DFT results

According to PET-OMAD-S (machine-learned potential), Sc8SnGe3Se4 (R-3m, no. 166) has a K0 of 76 GPa. At the PET-MAD-S 1.6+D3(BJ) (machine-learned potential) level, RaSnF6 (R-3, no. 148) shows a K0 of 46 GPa. At the PET-MAD-S 1.6 (machine-learned potential) level, BaCdOPo (P63mc) shows a K0 of 44 GPa. According to PET-OMAD-S (machine-learned potential), Sn6Si3Ge (Cm) has a K0 of 51 GPa. At the SevenNet-0 (machine-learned potential) level, Ag4Cu3Pd3 (Cmmm) shows a K0 of 121 GPa. According to EAM (force field), Pd3Cu2 (I4/mmm, no. 139) has a K0 of 158 GPa. At the GGA-PBEsol level, Pd2CuAl3 (P-3m1) shows a K0 of 159 GPa. According to PET-MAD-S 1.6 (machine-learned potential), Ba2SrCaSe2S2 (P2/m) has a K0 of 47 GPa. According to GGA-PBEsol, SrCaGe (P4/nmm, no. 129) has a K0 of 33 GPa. According to PET-MAD-S 1.6 (machine-learned potential), Sc3Sb2Te (C2/m, no. 12) has a K0 of 63 GPa. According to MACE-MPA-0 (machine-learned potential), SrCa2Zn3 (P4/mmm, no. 123) has a K0 of 27 GPa. At the PET-MAD-S 1.6 (machine-learned potential) level, SrW2O6 (C2/m, no. 12) shows a K0 of 112 GPa. At the PET-OMat-S (machine-learned potential) level, MgHfN2 (R-3m, no. 166) shows a K0 of 179 GPa. At the PET-OMAD-S (machine-learned potential) level, Ta4AlGe (I422) shows a K0 of 184 GPa. At the PET-OMat-S (machine-learned potential) level, Nb4Pd7Pt5 (Cm, no. 8) shows a K0 of 219 GPa. At the MACE-MPA-0+D3(BJ) (machine-learned potential) level, CaMgP2TeSe5 (P1, no. 1) shows a K0 of 26 GPa.